First-principles data

AlSb/Hg0.1875Zn0.8125Te on AlSb(110) | HSE06 + SOC (remark: this method failed a lab check: barrier for electrons) | conduction band offset of Hg0.1875Zn0.8125Te with respect to AlSb: -0.309 eV
interstitial F at the Sc3Si5(11-20)/Si(001) interface, sheet concentration of 1.12×10¹⁴ atoms/cm² | HSE06 (remark: another sort of site lies lower; an idealized interface; the same calculation in r2SCAN failed its lab check) | electron Schottky barrier height: 0.30 eV | hole Schottky barrier height: 0.85 eV
R-3m Bi (01-12)/P42/mnm CoF2 (100) stack | r²SCAN+rVV10 with HSE06 band edges (remark: this method failed a lab check: a barrier's change between two metals on one substrate) | n-type barrier height: 1.73 eV | p-type barrier height: 3.23 eV
Pbam Ti9Se2(100) on Cmc21 Cs2S3(110) | r²SCAN+rVV10 (remark: this method failed a lab check: work of separation) | work of separation (WoS): 1.70 J/m²